DFT results

| Crystal | Symmetry | Case | Theory | Largest spin moment on one atom [μB] | Largest orbital moment on one atom, in size [μB] |
|---|---|---|---|---|---|
| CeZrPd2Sb2 | C2/m, #12 | +3% strain applied along the [11-20] axis | PBEsol+SOC | 0.609 | 0.574 |